Crystal & Symmetry & Case & Method & Local moment on the solute [μB] & Change in the total moment from the defect [μB] \\
\hline
hcp Co & P63/mmc & Ta on Co's site next to a vacancy of Co, in the lowest form on its migration path & RPBE & -0.6 & -5.7 \\
Ni & Fm-3m & Ta on Ni's site & RPBE & -0.2 & -4.6 \\
bcc iron & - & substitutional silicon dopant (Si_Fe) & DFT-PBEsol & 0.0 & -2.9 \\
fcc gold & - & substitutional cobalt dopant (Co_Au) & DFT-r2SCAN & 2.1 & 2.1 \\